Simulation summary

Calculations on IrCu8 (space group I4/mmm) with r²SCAN+rVV10 yield a formation energy of 0.0 eV per atom.
Calculations on NbZrSe4 (space group I-4m2) with PET-OMAD-S (machine-learned potential) yield a formation energy of -0.9 eV per atom.
With r2SCAN, we obtain for Al2Os2YB (space group P4/mmm) a formation energy of -0.6 eV per atom.
With PET-MAD-S 1.6 (machine-learned potential), we obtain for IrRbS2 (space group R-3m) a formation energy of -0.8 eV per atom.
With rMS-RPBEl, we obtain for V4SiSe8 (space group F-43m) (remark: doubtful: it includes the strain energy of another functional's geometry) a formation energy of -0.6 eV per atom.
With r2SCAN, we obtain for Ni4AuPdRh2Ge4 (space group I4mm) a formation energy of -0.3 eV per atom.
With PBEsol, we obtain for ZnNiPtHf (space group F-43m) a formation energy of -0.6 eV per atom.
With r²SCAN+SOC, we obtain for Al2In4PSb5 (space group P3m1) a formation energy of -0.2 eV per atom.
With PBEsol, we obtain for Ba2Sb2O2Te3 (space group C2/m) a formation energy of -1.4 eV per atom.
Calculations on CsRbBr4 (space group C2/m) with WC (remark: doubtful: it includes the strain energy of another functional's geometry) yield a formation energy of -1.4 eV per atom.
Calculations on Mg3Zn3GeO8 (space group C2/m) with r2SCAN yield a formation energy of -2.2 eV per atom.
Calculations on AlPt2Mg (space group P4/mmm) with MACE-MPA-0 (machine-learned potential) yield a formation energy of -1.0 eV per atom.
Calculations on BiCa4S2Br (space group I4/mmm) with PBEsol yield a formation energy of -1.7 eV per atom.
With PBEsol, we obtain for VWTaC3 (space group R3) a formation energy of -0.2 eV per atom.
With LDA, we obtain for SrS2 (space group Immm) a formation energy of -1.5 eV per atom.
With r2SCAN, we obtain for Zn2STe (space group P-4m2) a formation energy of -0.7 eV per atom.
With r2SCAN, we obtain for Cd3Mg3SeTe5 (space group P3m1) a formation energy of -0.9 eV per atom.
With r²SCAN+D3(BJ), we obtain for BaAuIn2Ge (space group I4mm) a formation energy of -0.6 eV per atom.
With rMS-RPBEl, we obtain for AlNi2Si2 (space group P-3m1) a formation energy of -0.4 eV per atom.
Calculations on CeTeCl (space group P4/nmm) with HSE06 yield a formation energy of -2.0 eV per atom.
Calculations on CaLaZn2As2 (space group P-3m1) with PBEsol yield a formation energy of -0.8 eV per atom.
With r2SCAN, we obtain for HgCd2Zn3Te6 (space group P3m1) a formation energy of -0.5 eV per atom.
Calculations on MnAuS2 (space group R-3m) with r2SCAN (remark: doubtful: it relaxed to a cell whose proportions differ from the given one's by over 8%) yield a formation energy of -0.6 eV per atom.
Calculations on W2GeSi3 (space group Cm) with PBEsol yield a formation energy of -0.3 eV per atom.